DFT results

| Compound | Symmetry | System | Functional | Formation energy E$_f$ [eV] |
|---|---|---|---|---|
| GeN$_2$Ti$_3$ | P6$_3$/mmc | neutral vacancy on the N sublattice, in the nitrogen-rich limit | r2SCAN | 3.43 |